formula; space group; system; theory; remark; substitutional energy [eV]
Rb4AuI2Cl; P2/m, monoclinic; selenium-on-chlorine substitution, 1/4 substitution; r2SCAN meta-GGA; -; 3.14
ScHf3Al8; P3m1, trigonal; lead-on-aluminum substitution (site 3 of 4), 1/24 substitution; BLYP; doubtful: it includes the strain energy of another functional's geometry; 2.28
HfSnTe4; P3m1; Pb substituting for Sn, 1 in 4; rev-vdW-DF2; -; 0.57
Sc4As3S; Cmmm; V substituting for Sc (next to 4 As and 2 S), 1 in 16; SevenNet-0 (machine-learned potential); -; 2.78